Calculated properties

- MgSnO2 (100) [Ama2, No. 40], 14.5 Å film: optB86b-vdW ionization potential 4.62 eV
- MgRuAs [Pnma, No. 62], neutral antisite Mg on the Ru sublattice (Mg(Ru)), 24-atom cell: r2SCAN+SOC density of states within about 0.4 eV of the Fermi level 0.390 states/eV per atom